First-principles data

- Hg<sub>5</sub>S<sub>2</sub>Se<sub>2</sub>Te (space group R3m): PET-OMat-S+D3(BJ) (machine-learned potential) elastic constant C44 10.03 GPa